First-principles data

- glassy InGaZnO₄, In atom (with a share of the trapped electrons; neighbours O at 2.09, 2.15, 2.19 and 2.45 Å; nearest metal Zn at 2.65 Å; 1.82 Å from the defect) at an O vacancy holding one H (charge -1; as H on metal; the missing O was bonded to 2 In, 1 Ga and 1 Zn; nearest metals In at 1.8 Å, Zn at 1.9 Å, Ga at 2.3 Å, In at 2.6 Å and Zn at 3.0 Å): LAK on r²SCAN geometries (remark: such values missed their lab check, which had only other elements; a learned potential made the glass; it may ionize in a larger cell; metals trap two of the electrons, and in HSE06 such forms are almost never as stable as charge +1) quadrupole coupling C_Q of ¹¹⁵In -316 MHz, field-gradient asymmetry η 0.28
- hexafluoroacetylacetone (enol) adsorbed on bare monoclinic HfO2(001), coverage 0.95 per nm², intact: rev-vdW-DF2//r²SCAN+rVV10 (remark: not checked against measurements; the surface is metastable, as it has a lower form; at best metastable, as a reacted form is lower in r2SCAN+rVV10; a bond of the surface opens) adsorption energy (negative if bound) -2.76 eV
- C2H5 adsorbed on Rh(111) precovered with 3.0 PF3 per nm², 1.01 nm² cell: RPBE//rev-vdW-DF2 (remark: the same calculation in rev-vdW-DF2 missed its lab check on clean surfaces) formation energy (against CH4(g) and H2(g)) 1.76 eV, change in adsorption energy from the clean surface (positive if weaker) 0.01 eV
- free-standing (001) slab of polar orthorhombic (Pca21) Hf₀.₅Zr₀.₅O₂ with 3 cation layers, P along c, Hf and Zr ordered on alternate planes, 1×2 in-plane supercell, transfer of 1 O²⁻ per 53 Å² from the negative side to the positive side: r²SCAN+rVV10 (remark: not checked against measurements; it may have no barrier to the lower form; only metastable) effective coordination number in cation layer 1 (counted from the polarization's positive face) 4.7, effective coordination number in cation layer 2 (counted from the polarization's positive face) 6.5, effective coordination number in cation layer 3 (counted from the polarization's positive face) 5.1
- lone In ad-atom on W(211): transition-state theory on r²SCAN+rVV10 with PBEsol's prefactor (remark: this method missed its lab check on barriers; the slab's magnetism may be an artefact) rate per path of hopping in the easiest direction (25 °C) 4.8e+07 s⁻¹, rate per path of hopping in the easiest direction (100 °C) 4e+08 s⁻¹, rate per path of hopping in the easiest direction (250 °C) 4.4e+09 s⁻¹, rate per path of hopping in the easiest direction (400 °C) 1.6e+10 s⁻¹
- nitrogen at a Σ7 (321)[1̄11] symmetrical tilt grain boundary in face-centered cubic copper, interstitial site, solute coverage 4.18 atoms/nm²: r2SCAN shortest N-Cu distance 1.88 Å, Bader charge of the N solute -1.23 e, expansion normal to the boundary, relative to the clean one 0.22 Å
- gas-phase dissociation Zr(NMe2)3(OSiH3)⁻ → Zr(NMe2)3⁻ + SiH3O: ωB97M-V//ωB97X-D3(BJ) (remark: not checked against measurements; the ion is at best metastable) dissociation energy at 0 K 5.48 eV
- Mg-Sn codoped zincblende GaN with 4.17% and 4.17% of the cations replaced, respectively, fully relaxed, single Ga₄₄Mg₂Sn₂N₄₈ SQS: LDA (remark: not checked against measurements) energy relative to the wurtzite phase 20.3 meV per formula unit
- hydroxylated wurtzite ZnO(101̄0) bearing terminal OH, bridging OH and H₂O at 3.0, 3.0 and 3.0 per nm² respectively, Zr atom (in Cl3Zr; bonded to 3 Cl, and to 3 O of the surface) of the adsorbed product of the step O-H* + ZrCl4 → O-ZrCl3* + HCl, coverage 0.75 × 10¹⁴ cm⁻²: PBEsol ΔSCF on r²SCAN+rVV10 geometries (remark: its lab check passed, but had no case like this; its calibration, in a metal, may not carry over; the product may have lower forms; less sure, as electrons probably drifted into a level that the hole pulls down; less sure for a transition metal in a compound) core-level Zr 3d5/2 binding energy (from the vacuum level of the adsorbate-free surface, calibrated to one measured line) 186.39 eV
- cubic Y₂O₃, O interstitial adjacent to a substitutional Zr impurity at the Y site, charge 0, spin 1/2, on the Y site with 6 O at a mean 2.28 Å, about C1 symmetry, nucleus: Zr with 7 O at 2.12 to 2.25 Å, part of the defect, 2.12 Å from the atom with the most spin: PBEsol on HSE06 geometries (remark: this charge is never the stable one; the sign means little, as η is near 1) quadrupole coupling eQVzz/h of ⁹¹Zr -18.4 MHz
- GeSe₂ with an amorphous structure, reaction Ge-Se + H2S → Ge-SH + H-Se of one molecule with one Ge-Se bond, one bond selected for low ETS, r = 2.4 Å, CN(attacked Ge) = 4 Se, CN(leaving Se) = 2 Ge, θ(Ge–Se–Ge) = 81°: r²SCAN on r²SCAN+rVV10 geometries (remark: not checked against measurements; a learned potential made the glass) energy of the molecule beside the bond before it reacts (relative to the free gas and the empty glass) -0.14 eV
- Ge(100)-(2×1), with one H on each dimer atom, etch step (*Ge)2(*GeH)GeH + F2(g) → (*Ge)2(*GeH)GeF + HF(g) (F2 replacing H), 1.28 nm² cell: r²SCAN+rVV10 change in the cell's outward dipole (after the step, with any gaseous product gone, from the surface before the step) -0.22 e Å